Simulation summary

At the HSE06 (partly with r2SCAN force constants) + T-matrix and Boltzmann transport level, a substitutional Sr impurity in Si-I (q = +1, S = 1/2, Sr relaxed off-site, no electron-phonon scattering, defect density 1e20 cm⁻³) (remark: the same calculation in r2SCAN missed its lab check on dopants that give free carriers; leaves out scattering by the defect's spin or reorientation; rough, as its spin state depends on the k-points; rough, as an atom is too loosely held to be harmonic) shows a mean inverse phonon lifetime at 1 THz from defect-induced force-constant changes alone of 0.59 ns⁻¹, a mean inverse phonon lifetime at 1.5 THz from defect-induced force-constant changes alone of 19 ns⁻¹, a mean inverse phonon lifetime at 2 THz from defect-induced force-constant changes alone of 190 ns⁻¹, a mean inverse phonon lifetime at 3 THz from defect-induced force-constant changes alone of 150 ns⁻¹, a mean inverse phonon lifetime at 4 THz from defect-induced force-constant changes alone of 190 ns⁻¹ and a mean inverse phonon lifetime at 6 THz from defect-induced force-constant changes alone of 200 ns⁻¹.